Computed values

According to PBEsol on r2SCAN+rVV10 geometries, a free-standing (110) film of 4 cation layers cut from rutile (P42/mnm) TiO2 (in-plane lattice relaxed, with areas as cut, bare) (remark: not checked against measurements; these methods wrongly put other TiO2 phases below rutile) has an energy relative to bulk rutile (P42/mnm) of 151.7 meV per cation.